Simulation summary

amorphous In-Ga-O with In:Ga = 2:1, O atom (bonded to 4 In; 3.52 Å from the defect) at an O vacancy (charge +2; the missing O was bonded to 3 In and 1 Ga; nearest metals Ga at 2.1 Å, In at 2.2 Å, In at 2.6 Å, In at 2.6 Å and Ga at 3.3 Å) by r²SCAN (remark: such values missed their lab check; a learned potential made the glass) → ¹⁷O quadrupolar coupling constant C_Q 2.88 MHz, electric field gradient asymmetry parameter 0.12